Simulation summary

[MS-B86bl] YCsSSe (R3m, No. 160): volume = 31.9 Å³/atom
[DFT (r2SCAN)] Sc6Bi3SbTe2 (C2): calculated band gap = 0.00 eV
[SevenNet-l3i5 (machine-learned potential)] NbRu5 (Cmmm): energy of formation = -0.01 eV/atom
[DFT-PBEsol] ordered Al0.5In0.5P0.25As0.25Sb0.5 (Fmm2, No. 42): energy of formation = -0.18 eV/atom
[PET-OMAD-S (machine-learned potential)] BiZrY (I4/mmm, No. 139): volume = 25.6 Å³/atom
[DFT-PBEsol] SnGaSb (P-3m1, No. 164): volume = 30.9 Å³/atom
[r2SCANh] Mg5CdS4Te2 (P3m1, No. 156): calculated band gap = 2.13 eV
[hybrid DFT (HSE06)] HfMo (Cmm2) (remark: doubtful: it includes the strain energy of another functional's geometry): energy of formation = 0.18 eV/atom